crystal	system	method	remark	⁷¹Ga C_Q [MHz]
amorphous phase of InGaZnO4 (270 K/ps quench)	Ga atom (bonded to 5 O at 1.82 to 2.09 Å), quenched sample no. 2, free of defects	HSE06 on r²SCAN geometries	such values missed their lab check; a learned potential made the glass	-11.2